Simulation summary

Task: estimate the r²SCAN result for Ni4In6BiSb (space group Amm2).
Answer: V/N 18.9 Å^3/atom